Simulation summary

With LDA, we obtain for orthorhombic Ti<sub>5</sub>Re<sub>3</sub> (No. 25) a density of states N(E) averaged over approximately E<sub>F</sub> ± 0.4 eV of 1.217 states/eV per atom.

Calculations on substitutional Cd on the Ga site (site 1 of 3) in tetragonal Ca<sub>2</sub>Au<sub>3</sub>InGa<sub>4</sub> (No. 115) (12.5% Cd-doped) with HSE06 yield a density of states N(E) averaged over approximately E<sub>F</sub> ± 0.4 eV of 0.354 states/eV per atom.

With HSE06, we obtain for monoclinic La<sub>5</sub>P<sub>4</sub>Sb (No. 12) a density of states N(E) averaged over approximately E<sub>F</sub> ± 0.4 eV of 0.077 states/eV per atom.

With rVV10, we obtain for Br substituting for Te (site 4 of 9) in InSb5Te9 (Cm) (5.56% Br) a density of states N(E) averaged over approximately E<sub>F</sub> ± 0.4 eV of 0.234 states/eV per atom.

Calculations on a neutral Sn vacancy in SnZnGe2O6 (R3) (40-atom cell) with r2SCAN+D3(BJ)-ATM yield a density of states N(E) averaged over approximately E<sub>F</sub> ± 0.4 eV of 0.014 states/eV per atom.

With r2SCAN+D3(BJ), we obtain for monoclinic BaZnSn<sub>2</sub> (No. 15) (remark: doubtful) a density of states N(E) averaged over approximately E<sub>F</sub> ± 0.4 eV of 0.261 states/eV per atom.

With r2SCAN, we obtain for Au substituting for Pd in BaPdAgSn2 (Cmme) (1 in 6) a density of states N(E) averaged over approximately E<sub>F</sub> ± 0.4 eV of 0.474 states/eV per atom.

With r2SCAN, we obtain for a neutral Mg vacancy (site 3 of 3) in Mg5Ag4Cu (P4/mmm) (40-atom cell) a density of states N(E) averaged over approximately E<sub>F</sub> ± 0.4 eV of 0.281 states/eV per atom.

With r2SCAN, we obtain for substitutional Cl on the B site (9-fold site) in monoclinic Nb<sub>3</sub>B<sub>4</sub> (No. 12) (1 of 20 replaced) a density of states N(E) averaged over approximately E<sub>F</sub> ± 0.4 eV of 0.308 states/eV per atom.

Calculations on monoclinic Sr<sub>3</sub>Cu<sub>4</sub>Al<sub>2</sub> (No. 12) with r2SCAN yield a density of states N(E) averaged over approximately E<sub>F</sub> ± 0.4 eV of 0.473 states/eV per atom.

With PBEsol, we obtain for substitutional Zr on the Ti site in tetragonal Ti<sub>2</sub>Ga (No. 139) (1 of 18 replaced) a density of states N(E) averaged over approximately E<sub>F</sub> ± 0.4 eV of 0.873 states/eV per atom.

With HISS, we obtain for substitutional Pd on the Ni site (site 3 of 3) in orthorhombic Pt<sub>6</sub>Ni<sub>5</sub>P (No. 71) (20% Pd-doped) a density of states N(E) averaged over approximately E<sub>F</sub> ± 0.4 eV of 0.285 states/eV per atom, a spin polarization near E<sub>F</sub> of -6.55 %, a total magnetization of the cell of 5.648 Bohr magnetons and a highest spin magnetic moment among all atomic sites of 1.538 Bohr magnetons.

With r2SCAN, we obtain for substitutional Ag on the Pd site in orthorhombic NbPdSi (No. 62) (1 of 8 replaced) a density of states N(E) averaged over approximately E<sub>F</sub> ± 0.4 eV of 0.509 states/eV per atom.

With r2SCAN, we obtain for substitutional Sb on the Nb site (5-fold site) in tetragonal Ba<sub>2</sub>Nb<sub>5</sub>O<sub>9</sub> (No. 123) (1 of 10 replaced) a density of states N(E) averaged over approximately E<sub>F</sub> ± 0.4 eV of 0.206 states/eV per atom.

With r2SCAN+D3(BJ), we obtain for trigonal Hf<sub>4</sub>Te<sub>7</sub>S (No. 156) a density of states N(E) averaged over approximately E<sub>F</sub> ± 0.4 eV of 0.166 states/eV per atom and a mixing energy relative to HfS<sub>2</sub> and HfTe<sub>2</sub> in the P-3m1 structure of 9.717 meV per atom.

With r2SCAN, we obtain for orthorhombic Sr<sub>2</sub>LaF<sub>8</sub> (No. 71) a density of states N(E) averaged over approximately E<sub>F</sub> ± 0.4 eV of 0.459 states/eV per atom.